At the SCAN level, the KRbS₃(100) surface (#36) (slab thickness = 14.7 Å) shows a VBM depth below vacuum of 4.82 eV.